First-principles data

crystal  symmetry  method  result
monoclinic GeHf2N4  Pm  DFT-PBEsol  cell volume per atom 14.6 A^3/atom
AgInIr4O8  F-43m  DFT-PBE  ΔEf -0.51 eV/atom
tetragonal Pb3ZrTi2O9  P4/mmm  HSE03  calculated energy band gap 2.60 eV
trigonal GaAlPSb  P3m1  MACE-MPA-0 (machine-learned potential)  bulk modulus K 61 GPa